Simulation summary

crystal  symmetry  theory  result
Sm<sub>3</sub>NS<sub>3</sub>  Pnma  r2SCAN  mean Bader charge (Sm) 1.94 e; mean Bader charge (N) -1.72 e; mean Bader charge (S) -1.37 e
Ba<sub>2</sub>Mg<sub>4</sub>GaSi<sub>3</sub>  P-4m2  r2SCAN  mean Bader charge (Ba) 1.19 e; mean Bader charge (Mg) 1.48 e; mean Bader charge (Ga) -1.22 e; mean Bader charge (Si) -2.36 e
Na<sub>4</sub>Ge<sub>2</sub>Te<sub>5</sub>  P-1  r2SCAN+rVV10  mean Bader charge (Na) 0.85 e; mean Bader charge (Ge) 0.37 e; mean Bader charge (Te) -0.83 e
AuSb  Cmcm  r2SCAN+rVV10  mean Bader charge (Au) -0.53 e; mean Bader charge (Sb) 0.53 e
Mg<sub>6</sub>PtGa  I4/mmm  r2SCAN  mean Bader charge (Mg) 0.89 e; mean Bader charge (Pt) -3.60 e; mean Bader charge (Ga) -1.75 e
Cs<sub>3</sub>Mg<sub>2</sub>Br<sub>5</sub>Cl<sub>2</sub>  I4/mmm  r2SCAN+rVV10  mean Bader charge (Cs) 0.86 e; mean Bader charge (Mg) 1.73 e; mean Bader charge (Br) -0.85 e; mean Bader charge (Cl) -0.88 e
Ca<sub>3</sub>Zn<sub>9</sub>Ge<sub>2</sub>  Immm  r2SCAN  mean Bader charge (Ca) 1.36 e; mean Bader charge (Zn) -0.29 e; mean Bader charge (Ge) -0.74 e
Hf2TiN2  Pnma  r2SCAN  mean Bader charge (Hf) 1.50 e; mean Bader charge (Ti) 0.96 e; mean Bader charge (N) -1.98 e
Ni2B  Fm-3m  r2SCAN  mean Bader charge (Ni) 0.12 e; mean Bader charge (B) -0.24 e
HgIn4SnS8  R3m  r2SCAN  mean Bader charge (Hg) 0.62 e; mean Bader charge (In) 1.42 e; mean Bader charge (Sn) 1.17 e; mean Bader charge (S) -0.93 e
Cu4Au5Ge  P4/mmm  r2SCAN  mean Bader charge (Cu) 0.37 e; mean Bader charge (Au) -0.35 e; mean Bader charge (Ge) 0.26 e
Ta<sub>2</sub>Pd<sub>6</sub>Pt  C2/m  r2SCAN  mean Bader charge (Ta) 1.58 e; mean Bader charge (Pd) -0.39 e; mean Bader charge (Pt) -0.82 e